Simulation summary

Cu monomer on Au(100) by r²SCAN+rVV10 → distance to the nearest Au atom (at the easiest hop's saddle) 2.42 Å, height above the clean surface's outermost atom (at the easiest hop's saddle) 1.80 Å, Bader charge (at the easiest hop's saddle) 0.30 e, magnitude of its Hirshfeld spin moment (at the easiest hop's saddle) 0.00 μB